PBEsol predicts that the Ag_Cu defect (site 1 of 2) in ZnCu6Pt (P-6m2) (site fraction 1/18) has a DOS within ~0.4 eV of EF of 0.347 states/eV per atom.

PBEsol gives BiSn3In3Cu4Sb (Pm) a DOS within ~0.4 eV of EF of 0.374 states/eV per atom and a Cu4In3Sn3Sb2–Cu4In3Sn3Bi2 mixing energy (R3m endmembers as reference) of -0.500 meV per atom.

optB88-vdW gives IrRu2Sc3 (P4/mmm) a DOS within ~0.4 eV of EF of 0.668 states/eV per atom.

r2SCAN+SOC predicts that BaInO3 (Pm-3m) has a DOS within ~0.4 eV of EF of 0.879 states/eV per atom.

r2SCAN predicts that the neutral v_N defect in GaRuSr2N (P4/mmm) (supercell size: 30 atoms) has a DOS within ~0.4 eV of EF of 0.570 states/eV per atom.

SG4 predicts that the neutral v_Ir defect (site 3 of 3) in GaIr4Y2Ge3 (P-4m2) (supercell size: 30 atoms) has a DOS within ~0.4 eV of EF of 0.482 states/eV per atom.

PBEsol predicts that the Ca_Yb defect (site 1 of 3) in Au3Yb7 (P63mc) (site fraction 1/28) has a DOS within ~0.4 eV of EF of 6.377 states/eV per atom.

WC predicts that the neutral v_Ta defect (site 2 of 2) in InTa4C2P (P-6m2) (supercell size: 32 atoms) has a DOS within ~0.4 eV of EF of 0.343 states/eV per atom.